DFT results

| crystal | space group | case | method | remark | result |
|---|---|---|---|---|---|
| SrGa2P2 | R-3m | - | optB88-vdW | without LO-TO splitting | ω_max(Γ) 306 cm^-1 |
| In3GaAs3Sb | Cm | - | AM05 | doubtful: it includes the strain energy of another functional's geometry | heat of formation -0.19 eV per atom |
| Ba2SH2 | P-3m1 | at 4.5 GPa | SevenNet-0 (machine-learned potential) | - | cell volume per atom 23.4 Å^3/atom |
| CaCrMnP2 | I-4m2 | +3% biaxial strain in the (100) plane | GGA-PBEsol | - | lattice parameter c 10.36 Å; ρ_calc 4.550 g/cm³; mean nearest-neighbour (NN) spacing 2.420 Å; shortest Ca nearest-neighbour distance 3.031 Å; distance from Ca to its farthest first-shell neighbor 3.295 Å; out-of-plane strain normal to (100) -2.252 % |
| B6NP5 | Pmm2 | - | GFN1-xTB (tight binding) | - | lowest Γ-point phonon frequency excluding acoustic modes (imaginary reported as negative) 170.2 cm^-1 |
| VNbMoP3 | R3 | - | LDA | - | calculated Eg 0.00 eV |
| CdHgSeTe | Pm | +1.6% uniaxial strain along [001] | Stillinger-Weber (force field) | without LO-TO splitting | ω_max(Γ) 232 cm^-1 |
| ordered Hf0.5Zr0.5O2 | P-4m2 | strained +4.5% in shear between [001] and [110] | r²SCAN | - | mean nearest-neighbour (NN) spacing 2.058 Å; shortest Zr nearest-neighbour distance 2.065 Å; distance from Zr to its farthest first-shell neighbor 2.071 Å |
| Rb2MgI3Cl | Immm | - | r²SCAN+D3(BJ) | - | lowest Γ-point phonon frequency excluding acoustic modes (imaginary reported as negative) 29.78 cm^-1; ε∞ (isotropic average) 3.079; directionally averaged long-wavelength refractive index 1.755 |
| V4SiSnC2 | P-6m2 | - | PBEsol+DMFT | - | highest long-lived on-site d-electron moment in the paramagnetic (PM) phase 0.238 Bohr magnetons; maximum equal-time d-shell moment 1.820 Bohr magnetons; quasiparticle mass enhancement 1.222 |
| Mg3Zn2S3Se2 | R3m | at 2 GPa | r²SCAN | - | cell volume per atom 22.1 Å^3/atom |
| ScAlO3 | R3c | - | SCAN | - | calculated minimum vertical band gap 5.401 eV |